First-principles data

Task: estimate the vdW-DF2 result for CH2 adsorbed on bare W(110) (coverage 0.88 per nm², intact).
Answer: shortest bond length between an C atom of the adsorbate and an W atom of the surface 2.27 Å